DFT results

At the r2SCAN level, an O atom (bonded to 2 In and 2 Zn; 3.54 Å from the defect) at an O vacancy (charge 0; the missing O was bonded to 1 In and 3 Zn; nearest metals Zn at 1.5 Å, Zn at 1.6 Å, Zn at 1.6 Å, In at 2.4 Å and Zn at 3.6 Å) in amorphous 1:1:4 indium-gallium-zinc oxide (remark: not checked against measurements; a learned potential made the glass; with the core hole its sign may differ) shows an initial-state ΔBE(O 1s) vs. the O mean in the defect-free film of 0.64 eV and an initial-state O 1s core-level binding energy shift relative to the same atom in the defect-free structure of -0.16 eV.

At the r2SCAN level, an In atom (bonded to 6 O; 3.33 Å from the defect) at interstitial H (charge -1; as H on metal; nearest metals Ga at 1.6 Å, In at 2.8 Å, In at 3.1 Å, In at 3.3 Å and Ga at 3.3 Å) in amorphous 4:1:1 indium-gallium-zinc oxide (remark: such values missed their lab check, which had only other elements; a learned potential made the glass; usually not the lowest form at this charge) shows a C_Q(¹¹⁵In) of 205 MHz and an asymmetry parameter η of the electric field gradient tensor of 0.53.

At the HSE06 level, O interstitial near the o-Hf₀.₅Zr₀.₅O₂(100)/a-Al₂O₃ interface (0.6 Å into the orthorhombic Hf0.5Zr0.5O2 from interface 1, bonded to 1 Al + 1 Hf + 1 O + 1 Zr at charge +2, bonded to 1 Al + 1 Hf + 1 Zr at charge -2, Fermi level at the VBM of orthorhombic Hf0.5Zr0.5O2, against O2 molecules) (remark: one site in one model; the defect moves or rebonds away from this site; not checked against measurements) shows a defect formation energy E_f for q = +2 of -1.40 eV, a defect formation energy E_f for q = -1 of 3.96 eV and a defect formation energy E_f for q = -2 of 6.05 eV.

At the TASK level, Zn substituting for Hf near the a-HfO₂/a-In₃GaZn₂O₈ interface (5.4 Å into the amorphous HfO2 from interface 1, at a site bonded to 6 O) (remark: one site in one model; a metastable level in HSE06; the same calculation in HSE06 missed its lab check) shows a (-1/-2) charge transition level above the VBM of amorphous In₃GaZn₂O₈ of 0.02 eV.